DFT results

* C₆H₁₂Cl₂MnN₄O₂ (P2₁/c): r2SCAN+rVV10 electron density of states mass 8.7 m_e, effective density of conduction states at 300 K 6.5e+20 per cm³, distance to the next conduction band of its spin 0.30 eV, hole density of states mass 16 m_e, effective density of valence states at 300 K 1.6e+21 per cm³, distance to the next valence band of its spin 0.58 eV
* Cs₄VS₄ (P4₂/nmc): r2SCAN+rVV10 electron density of states mass 3.7 m_e, effective density of conduction states at 300 K 1.8e+20 per cm³, distance to the next conduction band of its spin 0.00 eV, distance to the conduction bottom of the other spin 0.75 eV, hole mass 4.7 m_e, hole density of states mass 2.5 m_e
* Ba7Ti2Nb4O21 (R-3m): DFT-r2SCAN electron density of states mass 2.2 m_e, effective density of conduction states at 300 K 8.3e+19 per cm³, distance to the next conduction band 0.00 eV, hole mass 4.3 m_e, hole density of states mass 5.4 m_e, effective density of valence states at 300 K 3.2e+20 per cm³
* CsCeReN₄ (P2₁/m): DFT-r2SCAN electron density of states mass 24 m_e, effective density of conduction states at 300 K 2.9e+21 per cm³, distance to the next conduction band 0.00 eV, hole mass 4.6 m_e, hole density of states mass 6.0 m_e, effective density of valence states at 300 K 3.7e+20 per cm³
* Li2CuP4O12 (P-1): DFT-r2SCAN electron density of states mass 15 m_e, effective density of conduction states at 300 K 1.4e+21 per cm³, distance to the next conduction band of its spin 3.45 eV, distance to the conduction bottom of the other spin 3.43 eV, hole mass 4.3 m_e, hole density of states mass 5.2 m_e
* RbKZnSn (P2₁/m): DFT-r2SCAN electron density of states mass 1.1 m_e, effective density of conduction states at 300 K 3.1e+19 per cm³, distance to the next conduction band 0.57 eV, hole mass 1.3 m_e, hole density of states mass 2.2 m_e, effective density of valence states at 300 K 8.3e+19 per cm³
* TlAgTiF₆ (P3): DFT-r2SCAN electron density of states mass 10 m_e, effective density of conduction states at 300 K 8e+20 per cm³, distance to the next conduction band 0.02 eV, hole mass 26 m_e, hole density of states mass 32 m_e, effective density of valence states at 300 K 4.6e+21 per cm³
* SrZnSn(PO₄)₂ (P1̄): DFT-r2SCAN electron density of states mass 5.6 m_e, effective density of conduction states at 300 K 3.3e+20 per cm³, distance to the next conduction band 0.40 eV, hole mass 3.7 m_e, hole density of states mass 7.2 m_e, effective density of valence states at 300 K 4.8e+20 per cm³
* Ga₂Ge₂O₇ (P2₁/c): DFT-r2SCAN electron density of states mass 0.32 m_e, effective density of conduction states at 300 K 4.4e+18 per cm³, distance to the next conduction band 2.16 eV, hole mass 3.3 m_e, hole density of states mass 9.6 m_e, effective density of valence states at 300 K 7.5e+20 per cm³
* TlY(AsO4)2 (I-4m2): DFT-r2SCAN electron density of states mass 0.36 m_e, effective density of conduction states at 300 K 5.4e+18 per cm³, distance to the next conduction band 3.58 eV, hole mass 3.7 m_e, hole density of states mass 6.3 m_e, effective density of valence states at 300 K 4e+20 per cm³
* RbAgBiF₅ (C2/c): DFT-r2SCAN electron density of states mass 1.5 m_e, effective density of conduction states at 300 K 4.8e+19 per cm³, distance to the next conduction band 0.45 eV, hole mass 2.7 m_e, hole density of states mass 2.5 m_e, effective density of valence states at 300 K 1e+20 per cm³
* MgAs2Te4 (R-3m): r2SCAN+rVV10 electron density of states mass 1.2 m_e, effective density of conduction states at 300 K 3.2e+19 per cm³, distance to the next conduction band 0.42 eV, hole mass 0.84 m_e, hole density of states mass 3.2 m_e, effective density of valence states at 300 K 1.5e+20 per cm³